First-principles data

At the PET-OMat-S (machine-learned potential) level, RbCd4As3 (space group R-3m, rhombohedral) (biaxial ε∥ = -1%, (0001) plane) shows an energy relative to the unstrained structure of 1.325 meV/atom and a mean in-plane stress (negative in compression) of -0.755 GPa.
According to DFT (PBEsol), CoPd (space group R-3m, rhombohedral) (under 4.5 GPa) has a cell length a of 2.620 angstrom, a length of lattice vector c of 12.60 angstrom, a crystallographic density Dx of 11.00 g/cc, an avg. NN distance rNN of 2.588 angstrom, a min. Pd–1NN distance of 2.588 angstrom and a maximum distance from Pd to its first-shell neighbors of 2.620 angstrom.
According to DFT (r2SCAN), magnesium zirconate (space group Pm-3m, cubic) has a crystallographic density Dx of 3.986 g/cc, an avg. NN distance rNN of 2.211 angstrom, a cell length a of 4.084 angstrom and a mean Mg-site bond distance (CN = 12) of 2.888 angstrom.
According to HSE06@PBE, WHfSi2O8 (space group Imm2) (+2% biaxial strain in the (001) plane) has a theoretical min. direct gap of 1.400 eV.
At the DFT (LDA) level, ordered Al0.5Ga0.5As (space group F-43m, cubic) (remark: doubtful: it includes the strain energy of another functional's geometry) shows an energy relative to the ordered P-4m2 structure of -1.219 meV/atom.
According to MACE-MPA-0 (machine-learned potential), MgP2O6 (space group C2/c) has a cell volume per atom of 12 Å³/atom.
According to DFT (PBEsol), Cu2ZrP2 (space group P-3m1, trigonal) (ε_[0001] = -2.4%, uniaxial) (remark: doubtful) has a mean transverse strain ε_trans of 0.666 %.
According to DFT (r2SCAN), TiSiN2O (space group Cc, monoclinic) (under 4 GPa) (remark: doubtful) has a conduction-band effective mass of 3.26 mₑ.